Simulation summary

Calculations on the reaction Ga(SCH3)* + F* + CH3SH(g) → Ga(SCH3)2* + HF(g) at a top Ga atom (originally bonded to 5 F) on fivefold-coordinated site on GaF3(01-12) (2.01 nm^2 surface supercell) with r2SCAN+rVV10 (remark: not checked against measurements; a state may be metastable) yield a ligand uptake energy (negative = exothermic) of -0.05 eV.